Task: estimate the DFT (r2SCAN) result for Mg5Ge2Bi2 in Cmce, #64.
Answer: imaginary part of the dielectric constant due to interband transitions at 3 eV 23 and imaginary part of the dielectric constant due to interband transitions at 5 eV 6.0

Q: What does r²SCAN+rVV10 give for Na2EuZnSb2 in Pmc21?
A: The nearest-neighbour Zn–Sb distance is 2.74 Å, the nearest-neighbour Na–Sb distance is 3.06 Å and the nearest-neighbour Eu–Sb distance is 3.23 Å.

Q: What does DFT (r2SCAN) give for BaLaNi4Si2 in P-6m2?
A: The N(E_F) is 0.65 per eV per atom.

Q: What does r²SCAN+rVV10 give for In2TeS2 in I4_1md, #109?
A: The hole effective mass in the ab plane is 3.5 m_0 and the m*_h,∥c is 4.3 m_0.

Task: estimate the DFT (r2SCAN) result for YBi2SbO8 in Cmmm.
Answer: maximum ρλ over the transport axes 201 ×10⁻¹⁶ Ω m²

Q: What does DFT (r2SCAN) give for the Mn-Cu-Zn compound Mn2CuZn12 in Pmmm, #47?
A: The average Mn Bader charge is 0.47 e, the average Cu Bader charge is -0.20 e and the average Zn Bader charge is -0.06 e.

Task: estimate the r²SCAN+rVV10 result for VP5O15 in Pc, #7.
Answer: average volume per atom 12.6 Å^3/atom

Task: estimate the DFT (r2SCAN) result for Mn5Se8 in P-3m1.
Answer: elastic constant C11 92.9 GPa, elastic constant C12 27.4 GPa, elastic constant C13 18.6 GPa, elastic constant C33 47.7 GPa, elastic constant C44 17.9 GPa and elastic constant C14 0.3 GPa

Task: estimate the r²SCAN+U result for the nickel rhodium oxide NiRhO4 in I4_1md, #109.
Answer: nearest-neighbour Ni–O distance 1.89 Å and nearest-neighbour Rh–O distance 1.90 Å

Task: estimate the DFT (r2SCAN) result for AlCr4B6 MAB phase.
Answer: average Bader volume per Cr atom 9.4 Å3, average Bader volume per Al atom 7.1 Å3 and average Bader volume per B atom 8.1 Å3

Q: What does DFT (r2SCAN) give for EuAg2Si2 in I4/mmm?
A: The Si-site V_zz is 0.24 ×10²¹ V/m² and the (V_xx − V_yy)/V_zz at the Si site is 0.18.

Q: What does DFT (r2SCAN) give for the Cr-Rh compound Cr8Rh in I4/mmm, #139?
A: The calculated band gap is 0.00 eV.